Computed values

At the DFT (LDA) level, the (110) tetragonal MgC₂ surface (P4₂/mnm) (11.1 Å thick layer) shows a calculated energy gap of 2.37 eV.
At the DFT-HSE06 level, orthorhombic CV₂ (Pbcn) shows a calculated energy gap of 0.00 eV. In experiments on VC0.5 (alloy, orthorhombic, Pbcn), the band gap is 0 eV (a metal, no gap).
At the DFT-HSE06 level, the (110) tetragonal Sn₂GaSb surface (I-42d) (11.2 Å thick layer) shows a calculated energy gap of 0.00 eV.
At the DFT-HSE06 level, Li4AgCu (Amm2) shows a calculated energy gap of 0.00 eV.
According to DFT-PBEsol, the (010) orthorhombic ZnRh₂Y₂ surface (Immm) (8.7 Å thick layer) has a calculated energy gap of 0.00 eV.
According to DFT-PBEsol, the (100) tetragonal SnPt₂MgSr surface (I-4m2) (6.5 Å thick layer) has a calculated energy gap of 0.00 eV.
According to HSE06+D3(BJ), a sheet of monoclinic Nb₂TiSnS₈ (Cm) (thickness 1 layer) has a calculated energy gap of 0.00 eV.
According to HISS, the (010) orthorhombic Pd₅V surface (Cmmm) (17.1 Å thick layer) has a calculated energy gap of 0.00 eV.
At the TASK level, the (111) cubic Bi₃Ba surface (Pm-3m) (5.8 Å thick layer) shows a calculated energy gap of 0.00 eV.
According to DFT-HSE06, the (010) monoclinic Sn₃Ge₂Si surface (Cm) (H-passivated thin film, t = 6.4 Å) has a calculated energy gap of 1.93 eV.
At the DFT-PBEsol level, the (010) orthorhombic Cu₅Ag surface (Amm2) (6.6 Å thick layer) shows a calculated energy gap of 0.00 eV.
At the TASK level, the (100) tetragonal ordered Ga₀.₂Al₀.₈N surface (I-4) (13.9 Å thick layer) shows a calculated energy gap of 1.89 eV.
At the DFT-HSE06 level, monoclinic Y₆P₅Bi (C2/m) shows a calculated energy gap of 0.00 eV.
According to DFT-r2SCAN, orthorhombic Zr₃Se₂ (Fmmm) has a calculated energy gap of 0.00 eV.
According to HSE12s, the (110) surface of BaCaCdPAs (Cmc21) (12.7 Å film) has a calculated energy gap of 1.34 eV.
According to DFT-r2SCAN, the (101) tetragonal Fe₃Ti₂Sc surface (P4/mmm) (11.2 Å thick layer) (remark: doubtful) has a calculated energy gap of 0.00 eV.
At the DFT-HSE06 level, the (001) orthorhombic Ga₆Mn₅ surface (Immm) (11.8 Å thick layer) shows a calculated energy gap of 0.00 eV.
According to DFT-HSE06, triclinic YNa₂KBr₅Cl (P1) has a calculated energy gap of 5.85 eV.
At the DFT (LDA) level, orthorhombic ZnSnBaSb₂ (Cmc2₁) shows a calculated energy gap of 0.00 eV.
At the DFT-HSE06 level, Bi3As5Se12 (Pm) shows a calculated energy gap of 1.12 eV.
At the DFT-HSE06 level, the (110) cubic HgYb surface (Pm-3m) (13.0 Å thick layer) shows a calculated energy gap of 0.00 eV.
According to HISS+SOC, hexagonal Na₃Ba₃As₂Bi (P-62m) has a calculated energy gap of 1.23 eV.
According to revTPSS, tetragonal TaLuO₄ (I4₁/a) has a calculated energy gap of 4.40 eV.
At the DFT-HSE06 level, the (100) monoclinic Sn₂Pb₃Se₂Te₃ surface (C2/m) (6.4 Å thick layer) shows a calculated energy gap of 0.50 eV.